Computed values

crystal, symmetry, case, theory, result
NiBaO₂, P3₁21, collinear up-up-down state, PBEsol+U, magnetization M 0.17 Bohr magnetons per atom
MnS6F2, C2/m, -3.6% biaxial strain in the (010) plane, r²SCAN+rVV10, a-axis length 8.615 Å; lattice constant b 10.83 Å; c-axis lattice parameter 3.417 Å; ρ_calc 2.971 g/cc; average nearest-neighbor distance ⟨d_NN⟩ 2.077 Å; minimum distance from Mn to its nearest neighbors 2.129 Å
Pd2Au3AgIn3, P-62m, at 5 GPa, r2SCAN meta-GGA, a-axis length 7.830 Å; c-axis lattice parameter 2.965 Å; ρ_calc 13.25 g/cc; average nearest-neighbor distance ⟨d_NN⟩ 2.798 Å
Zn₃HgS₄, P3m1, (0001)-plane biaxial strain: -1%, CHGNet 0.3.0 (machine-learned potential), cell volume per atom 21.6 A^3/atom